Mo6CoPt (space group P4/mmm, #123), neutral antisite Mo on the Co sublattice (Mo_Co), relative to the pure elements, supercell of 32 atoms
functional: HSE
remark: doubtful: it includes the strain energy of another functional's geometry
defect formation enthalpy ΔHf: -2.78 eV

Ir2CoAl4 (space group R-3m, #166)
functional: GGA-PBEsol
density of electronic states g(E) within roughly 0.4 eV on either side of the Fermi level: 0.541 states/eV per atom